{"compound": "wurtzite LiBr", "space_group": "No. 186", "system": "Cu-on-Li substitution, 1 of 18 replaced", "method": "PBEsol", "energy of substitution [eV]": 2.71}
{"compound": "MgIn2S4", "space_group": "I41/amd", "system": "Sn substituting for In, 1 in 8", "method": "PBEsol", "energy of substitution [eV]": 0.84}
{"compound": "MoRu2Al", "space_group": "No. 225", "system": "In-on-Al substitution, 1 of 8 replaced", "method": "optB88-vdW", "remark": "doubtful: it includes the strain energy of another functional's geometry", "energy of substitution [eV]": 2.03}
{"compound": "Al2PAs", "space_group": "R3m", "system": "In substituting for Al (next to 1 As and 3 P), 1 in 14", "method": "MACE-MPA-0 (machine-learned potential)", "energy of substitution [eV]": 0.70}